crystal & space group & method & result \\
\hline
CsLi6IrO6 & R-3m & r2SCAN & zz component of the Cs electric-field-gradient tensor in its principal axis system -13.2 ×10²¹ V/m²; asymmetry parameter of the electric field gradient at Cs 0.24; absolute value of eQV_zz/h at the cesium nucleus 1.09 MHz; highest nuclear quadrupole resonance frequency of cesium 0.233 MHz; zz component of the Li electric-field-gradient tensor in its principal axis system 0.197 ×10²¹ V/m²; asymmetry parameter of the electric field gradient at Li 0.34 \\
MoBr$_3$ & P6$_3$/mcm & r2SCAN+U+rVV10 & calculated smallest direct band-gap energy E$_g$,dir 3.32 eV \\
SrCu2S2 & I41/amd & r2SCAN & zz component of the Sr electric-field-gradient tensor in its principal axis system 0.43 ×10²¹ V/m²; asymmetry parameter of the electric field gradient at Sr 0.00; absolute value of eQV_zz/h at the strontium nucleus 3.15 MHz; highest nuclear quadrupole resonance frequency of strontium 0.524 MHz; zz component of the Cu electric-field-gradient tensor in its principal axis system -10.5 ×10²¹ V/m²; asymmetry parameter of the electric field gradient at Cu 0.12 \\
RhAl7 & Fm-3m & r2SCAN & density of states at the Fermi level 0.38 per eV per atom \\